Calculated properties

1. otherwise clean Si(001)-(2×1) surface, reaction SiCl3* → SiCl2* + Cl* (decomposition of an adsorbed fragment; the group's Cl moves to a surface Si atom that is two bonds from its site, and its Si atom bonds to a surface Si atom that is two bonds from its site) at the two atoms of one dimer (Si-SiCl3 and Si-Cl), slab model with a 2.36 nm² lateral cell: r²SCAN+rVV10 (remark: a state with two lone dangling bonds may have a lower, spin-polarized form) zero-point correction to the reaction energy 0.01 eV
2. clean Si(001)-2×1, reaction Ge (adatom) + Si (top layer) → Ge (top layer) + Si (adatom) (an adatom's exchange into the top layer), 2.36 nm² cell: r²SCAN+rVV10 (remark: a bare dimer is flat rather than buckled in some state) zero-point correction to the reaction energy -0.01 eV